## Cu (111), bare, (dimethylamino)trimethylsilane adsorbed, supercell area of 0.88 nm²
rev-vdW-DF2//r²SCAN+rVV10 results
remark: this method missed its lab check on desorption
molecular E_ads, negative for exothermic adsorption: -0.66 eV

## amorphous SiO2 with 4.1 OH per nm², bis(cyclopentadienyl)ruthenium adsorbed, 1.45 nm² cell
HSE06-D3(BJ)//r²SCAN+rVV10 results
remark: not checked against measurements; one patch of a glass that a learned potential made; the slab has a lower form
molecular E_ads, negative for exothermic adsorption: -1.07 eV